Sr₄HgAl₆O₁₄ (space group P4₂/mnm); r2SCAN; net moment 0.00 μB/atom
Cs₅KTi₂O₇ (space group Pc); HSE06; calculated least direct gap 4.92 eV; calculated band gap with spin-orbit coupling 4.92 eV
beta1-Cu3Al (space group Fm-3m); r2SCAN; least plasma energy over polarisations 9.29 eV; ratio of the second-greatest to the greatest of the three principal plasma energies 1; share of sunlight that a flat surface absorbs 18 %; transmittance of daylight through a film 200 nm thick 0.00 %; plasmonic quality −ε1/ε2 at 555 nm 6.41; reflectance at 555 nm 90 %
Cs₃Au₇ (space group Cmmm); r²SCAN, from the optical spectrum; plasma energy of the free electrons 2.92 eV
Hf₂BTe (space group P6₃/mmc); r²SCAN, with independent particles; film's extinction coefficient k at 365 nm 1.56; film's refractive index n at 365 nm 3.28
Mg3WO5 (space group C2/m); r²SCAN+U; bulk modulus 127 GPa
CsRb5BaSi8O20 (space group Pm); HSE06; calculated least direct gap 5.92 eV; calculated band gap with spin-orbit coupling 5.78 eV
Ca3In4O8 (space group I4/mmm); r2SCAN; density 5.60 g/cm³; energy above competing phases 300 meV/atom; cohesive energy 4.61 eV/atom; states at Fermi level 0.13 per eV per atom
NdTa2O6 (space group Pmma); r2SCAN; density 8.16 g/cm³; energy above competing phases 63 meV/atom; states at Fermi level 0.31 per eV per atom
chalcopyrite BeGeAs₂; r²SCAN+rVV10; density 4.90 g/cm³; energy above competing phases -66 meV/atom; cohesive energy 3.76 eV/atom
Be₆PN₃ (space group Ia3̄); r2SCAN; energy of formation -0.72 eV/atom
AgGa₃Te₅ (space group R3); HSE06; calculated band gap 1.56 eV
GeSi₅ (space group P3̄m1); DD-RSH-CAM with spin-orbit coupling; calculated band gap 0.93 eV
Tm₆BiO₁₂ (213̄1) surface (space group R3̄); r2SCAN; work function 5.96 eV
KErO₂ (0001) surface (space group R3̄m); r2SCAN; surface energy 0.81 J/m2
CuNi₂O₄ (space group Fd3̄m); r2SCAN; largest atomic moment 0.82 μB; magnetisation 0.17 T; size of the spin polarisation at Fermi level 100 %